Calculations on an H atom (neighbours Zn at 1.68 Å (which has 3 O), Zn at 1.76 Å (3 O), In at 1.97 Å (3 O); nearest O at 2.74 and 2.74 Å) at an O vacancy with two H 4.3 Å away (charge 0; as two H on metals; the missing O was bonded to 4 In; the metals nearest to the vacant site are In at 2.2 Å, In at 2.7 Å, In at 2.7 Å, In at 2.9 Å and Zn at 3.0 Å) in amorphous In-Zn oxide (In:Zn = 1:2) with HSE06 on r2SCAN geometries (remark: such values missed their lab check, which had only other elements; a learned potential made the glass; includes a lasting rearrangement of the glass) yield a ²H NMR quadrupolar coupling parameter C_Q of -0.056 MHz and an asymmetry parameter of the nuclear quadrupole interaction of 0.12.